DFT results

At the DFT (r2SCAN) level, RbTe₂O₆ [Fd3̄m] shows a states at Fermi level with spin-orbit coupling of 0.04 per eV per atom.

According to r2SCAN+rVV10, In₄SbTe₃ [I4/mmm] has a states at Fermi level with spin-orbit coupling of 0.34 per eV per atom.